Calculated properties

NaB7PO2N7F2 (space group P-1) was studied in DFT-HSE06, where its theoretical VBM–CBM gap equals 5.03 eV.
SnTl2Se2 (space group #166) was studied in r²SCAN+rVV10, where its mass density equals 7.68 g/cm3, its energy relative to competing phases equals 24 meV atom⁻¹, its cohesive energy equals 3.12 eV per atom and its N(EF) equals 0.02 per eV per atom.